First-principles data

Crystal & System & Method & Remark & Result \\
\hline
gas-phase reaction Ca(OEt)2 → Ca(OH)(OEt) + C2H4 & - & r2SCAN-D4//PBE0-D3(BJ) & not checked against measurements & molar enthalpy of reaction, Δ_rH_m, at 298 K 63.8 kJ mol⁻¹ \\
gas-phase reaction SnMe3(NEtMe) → SnHMe3 + MeN=CHMe & - & r2SCAN-D4//PBE0-D3(BJ) & not checked against measurements & molar enthalpy of reaction, Δ_rH_m, at 298 K 70.2 kJ mol⁻¹ \\
gas-phase reaction HfCp2Cl2 + SiH(OSiH3)3 → HfHCp2Cl + SiCl(OSiH3)3 & second reactant: a molecular model of a hydride; surface modeled: silica & PBE0-D3(BJ)//ωB97X-D3(BJ) & not checked against measurements & H(products) − H(reactants) at 298 K 64.3 kJ mol⁻¹ \\
gas-phase reaction Al(CH3CH(CH2)CH3)3 → Al(CH3CH(CH2)CH3)2(CH3) + CH3CHCH2 & - & ωB97M-V//PBE0-D3(BJ) & not checked against measurements & 298 K enthalpy of reaction 81.5 kJ mol⁻¹ \\
the gas-phase reaction Zn(vinyl)2 → ZnH(vinyl) + C2H2 & - & PBE0-D3(BJ) & not checked against measurements & molar enthalpy of reaction, Δ_rH_m, at 298 K 180.5 kJ mol⁻¹; entropy change of the reaction at 298 K and 1 bar 134 J/(mol K) \\
the gas-phase reaction Al(iBu)3 + HF → Al(iBu)2F + isobutane & - & PBE0-D3(BJ) & - & molar enthalpy of reaction, Δ_rH_m, at 298 K -188.9 kJ mol⁻¹; entropy change of the reaction at 298 K and 1 bar 40 J/(mol K) \\
gas-phase reaction MoOCl → MoCl + O & - & r2SCAN+rVV10//PBE0-D3(BJ) & not checked against measurements & 298 K enthalpy of reaction 615.6 kJ mol⁻¹ \\
the gas-phase abstraction PtCl2(CO)2 + SiCl3 → PtCl(CO)2 + SiCl4 & - & ωB97M-V//ωB97X-D3(BJ) & this method missed its lab check on transition metals' reaction enthalpies; strong spin-orbit coupling is left out & H(products) − H(reactants) at 298 K -144.3 kJ mol⁻¹; Gibbs free energy of reaction at 100 °C and 1 bar -145.4 kJ mol⁻¹; Gibbs free energy of reaction at 200 °C and 1 bar -145.6 kJ mol⁻¹; Gibbs free energy of reaction at 300 °C and 1 bar -145.8 kJ mol⁻¹; Gibbs free energy of reaction at 400 °C and 1 bar -146.0 kJ mol⁻¹ \\
gas-phase reaction Zr(NMe2)3(OiPr) → Zr(NMe2)3(OH) + propene & - & CCSD(T)//PBE0-D3(BJ) & not checked against measurements & molar enthalpy of reaction, Δ_rH_m, at 298 K 69.5 kJ mol⁻¹ \\
gas-phase reaction TiEt(OMe)3 → TiH(OMe)3 + C2H4 & - & r2SCAN-D4//PBE0-D3(BJ) & not checked against measurements & molar enthalpy of reaction, Δ_rH_m, at 298 K 133.6 kJ mol⁻¹ \\
gas-phase abstraction reaction of ZrCl$_4$ with CH$_3$ to give ZrCl$_3$ and CH$_3$Cl & - & PBE0-D3(BJ)//ωB97X-D3(BJ) & the same calculation in ωB97M-V missed its lab check on transition metals' reaction enthalpies & H(products) − H(reactants) at 298 K 122.5 kJ mol⁻¹ \\
gas-phase reaction Ru(iPr-amd)2(CO)2 + NH3 → Ru(NH2)(iPr-amd)(CO)2 + HiPr-amd & iPr-amd: N,N'-diisopropylacetamidinato & ωB97M-V//PBE0-D3(BJ) & not checked against measurements & molar enthalpy of reaction, Δ_rH_m, at 298 K 141.7 kJ mol⁻¹; Gibbs energy change on reaction at 298 K and 1 bar 118 kJ mol⁻¹; Gibbs energy change on reaction at 500 K and 1 bar 100 kJ mol⁻¹; Gibbs energy change on reaction at 700 K and 1 bar 83 kJ mol⁻¹ \\
gas-phase reaction AsH2(OMe) → AsH3 + HCHO & - & ωB97M-V//PBE0-D3(BJ) & not checked against measurements & molar enthalpy of reaction, Δ_rH_m, at 298 K 64.0 kJ mol⁻¹; Gibbs energy change on reaction at 298 K and 1 bar 21 kJ mol⁻¹; Gibbs energy change on reaction at 500 K and 1 bar -9 kJ mol⁻¹; Gibbs energy change on reaction at 700 K and 1 bar -38 kJ mol⁻¹ \\
gas-phase abstraction reaction of HfCl$_4$ with SiCl$_3$ to give HfCl$_3$ and SiCl$_4$ & - & PW6B95-D3(BJ)//ωB97X-D3(BJ) & the same calculation in ωB97M-V missed its lab check on transition metals' reaction enthalpies; strong spin-orbit coupling is left out & H(products) − H(reactants) at 298 K 48.7 kJ mol⁻¹ \\
gas-phase reaction SnH3(NEtMe) → SnH4 + MeN=CHMe & - & ωB97M(2)//PBE0-D3(BJ) & not checked against measurements & molar enthalpy of reaction, Δ_rH_m, at 298 K 60.7 kJ mol⁻¹ \\
the gas-phase reaction HCl + Si(NH2)(OSiH3)3 → NH3 + SiCl(OSiH3)3 & second reactant: a molecular model of an amino group on oxide; surface modeled: silicon oxynitride & PBE0-D3(BJ)//ωB97X-D3(BJ) & not checked against measurements & H(products) − H(reactants) at 298 K -31.6 kJ mol⁻¹ \\
gas-phase ligand-exchange reaction Zn(CH$_3$)$_2$ + AlH$_3$ → ZnH(CH$_3$) + AlH$_2$(CH$_3$) & - & PBE0-D3(BJ)//ωB97X-D3(BJ) & not checked against measurements & H(products) − H(reactants) at 298 K -17.4 kJ mol⁻¹ \\
gas-phase reaction Si(CH3)3(N(CH3)2) → Si(CH3)(N(CH3)2) + C2H6 & - & PBE0-D3(BJ) & not checked against measurements & 298 K enthalpy of reaction 206.2 kJ mol⁻¹; Δ$_r$S(298 K, 1 bar) 142 J/(mol K) \\
gas-phase ligand-exchange reaction Al(CH$_3$)$_3$ + BH$_3$ → AlH(CH$_3$)$_2$ + BH$_2$CH$_3$ & - & PW6B95-D3(BJ)//ωB97X-D3(BJ) & not checked against measurements & H(products) − H(reactants) at 298 K -13.9 kJ mol⁻¹ \\
homogeneous gas-phase protolytic reaction between IrH(CO)$_4$ and CH$_3$OH producing Ir(CH$_3$O)(CO)$_4$ and H$_2$ & - & PW6B95-D3(BJ)//ωB97X-D3(BJ) & the same calculation in ωB97M-V missed its lab check on transition metals' reaction enthalpies & H(products) − H(reactants) at 298 K 101.1 kJ mol⁻¹ \\
gas-phase reaction InH2(NEt2) → InH3 + EtN=CHMe & - & r2SCAN-D4//PBE0-D3(BJ) & not checked against measurements & molar enthalpy of reaction, Δ_rH_m, at 298 K 92.7 kJ mol⁻¹ \\
gas-phase reaction SnH3(SMe) → SnH2 + MeSH & - & CCSD(T)//PBE0-D3(BJ) & not checked against measurements & molar enthalpy of reaction, Δ_rH_m, at 298 K 121.9 kJ mol⁻¹ \\
gas-phase reaction Sn(dmamp)2 + H2O → Sn(OH)(dmamp) + Hdmamp & dmamp: 1-dimethylamino-2-methyl-2-propoxo & r2SCAN-D4//PBE0-D3(BJ) & not checked against measurements & molar enthalpy of reaction, Δ_rH_m, at 298 K 33.0 kJ mol⁻¹ \\
gas-phase reaction Al(CH2CHCH2)(N(CH3)2)2 → AlH(CH2CHCH2)(N(CH3)2) + CH3NCH2 & - & optB88-vdW//PBE0-D3(BJ) & not checked against measurements & 298 K enthalpy of reaction 154.5 kJ mol⁻¹ \\
protolysis reaction TaF$_5$(g) + HN(CH$_3$)$_2$(g) → Ta(N(CH$_3$)$_2$)F$_4$(g) + HF(g) & - & ωB97M-V//ωB97X-D3(BJ) & this method missed its lab check on transition metals' reaction enthalpies & H(products) − H(reactants) at 298 K 49.9 kJ mol⁻¹; Gibbs free energy of reaction at 100 °C and 1 bar 54.1 kJ mol⁻¹; Gibbs free energy of reaction at 200 °C and 1 bar 55.5 kJ mol⁻¹; Gibbs free energy of reaction at 300 °C and 1 bar 56.8 kJ mol⁻¹; Gibbs free energy of reaction at 400 °C and 1 bar 58.0 kJ mol⁻¹ \\
gas-phase reaction CH3C(CH2)NC(CH3)NC(CH3)CH3 → CH3C(CH3)NC(CH3)NH + CH2CCH2 & - & r2SCAN-D4//PBE0-D3(BJ) & not checked against measurements & 298 K enthalpy of reaction 142.5 kJ mol⁻¹ \\
gas-phase ligand-exchange reaction IrF$_6$ + Al(C$_2$H$_5$)$_3$ → Ir(C$_2$H$_5$)F$_5$ + Al(C$_2$H$_5$)$_2$F & - & CCSD(T)//ωB97X-D3(BJ) & not checked against measurements; strong spin-orbit coupling is left out & H(products) − H(reactants) at 298 K -248.6 kJ mol⁻¹ \\
gas-phase reaction CHCCHCHCCH → CHCCHCCCH + H & - & CCSD(T)//PBE0-D3(BJ) & - & 298 K enthalpy of reaction 433.6 kJ mol⁻¹ \\
gas-phase reaction Te(OtBu)2 → Te(OH)(OtBu) + Me2C=CH2 & - & ωB97M(2)//PBE0-D3(BJ) & not checked against measurements & molar enthalpy of reaction, Δ_rH_m, at 298 K 73.7 kJ mol⁻¹ \\
MoO$_2$F$_2$ + Si$_2$H$_6$ → MoO(SiH$_3$O)(SiH$_3$)F$_2$ (addition, gas phase) & - & PBE0-D3(BJ)//ωB97X-D3(BJ) & not checked against measurements & H(products) − H(reactants) at 298 K -55.7 kJ mol⁻¹ \\
gas-phase abstraction reaction of NbF$_5$ with SiCl$_3$ to give NbF$_4$ and SiCl$_3$F & - & ωB97M-V//ωB97X-D3(BJ) & this method missed its lab check on transition metals' reaction enthalpies & H(products) − H(reactants) at 298 K -141.9 kJ mol⁻¹; Gibbs free energy of reaction at 100 °C and 1 bar -143.9 kJ mol⁻¹; Gibbs free energy of reaction at 200 °C and 1 bar -144.6 kJ mol⁻¹; Gibbs free energy of reaction at 300 °C and 1 bar -145.3 kJ mol⁻¹; Gibbs free energy of reaction at 400 °C and 1 bar -146.1 kJ mol⁻¹ \\
gas-phase reaction In(OiPr) → In(OH) + propene & - & PBE0-D3(BJ) & not checked against measurements & molar enthalpy of reaction, Δ_rH_m, at 298 K 67.8 kJ mol⁻¹; entropy change of the reaction at 298 K and 1 bar 161 J/(mol K) \\